MACE-MPA-0 (machine-learned potential) predicts that monoclinic ordered PbMg3Se3.5S0.5 in Cm has an E_f of -1.02 eV per atom.